Calculated properties

[r2SCAN] Ba4PdGa3 in Pmm2: (ρλ)_max (worst transport axis) = 48.3 ×10⁻¹⁶ Ω m², transport spin polarization P_t = 0.0 %